Computed values

Co_i in hafnon (HfSiO4) was studied in DFT-HSE06, where its distance from the Co atom to its nearest neighbour, O (charge -3) equals 1.91 Å.
Within DFT-HSE06, Mg_B in BN (#216) (charge 0, spin 1/2, about C3v symmetry, nucleus: N with 3 B at 1.50 to 1.51 Å and 1 Mg at 1.82 Å, 3.02 Å from the atom with the most spin, mean of 3 alike) is found to have a net p spin on the atom (in its PAW sphere) of 0.025 electrons.